Within PBE, Hf4Nb2O13 (P-1) is found to have a volume of 16.4 Å³/atom.
Within r2SCAN+U, MnTcO3 (P-1) is found to have a formation energy of -1.86 eV/atom.